aluminum tantalum carbide Al$_2$TaC$_3$ (P$\bar{3}$m1), biaxially strained by -2% in the (10$\bar{1}$0) plane by WC -> electronic density of states near the Fermi level (within about 0.2 eV) 0.299 states/eV per atom